Simulation summary

Crystal	Space group	Case	Method	Remark	Formation energy E_f [eV]
Sr2TiPd3As4	P-4m2	neutral Pd-on-Ti antisite, 40-atom cell, from the pure elements	HSE06 hybrid DFT	doubtful: it includes the strain energy of another functional's geometry	0.50
CaN4P2	Cc	neutral missing N atom (v_N) (site 2 of 4), pure-element reservoirs, 28-atom supercell	HSE06 hybrid DFT	doubtful: it includes the strain energy of another functional's geometry	3.46
Sn7Ge4Si	P3m1	neutral Ge vacancy (site 3 of 4), 36-atom cell, from the pure elements	HSE06 hybrid DFT	doubtful: it includes the strain energy of another functional's geometry	2.26
Pt3SSe3Te2	Cm	neutral antisite Te on the Se sublattice (Te_Se) (site 1 of 3), pure-element reservoirs, 27-atom supercell	HSE06+D3(BJ)	doubtful: it includes the strain energy of another functional's geometry	0.05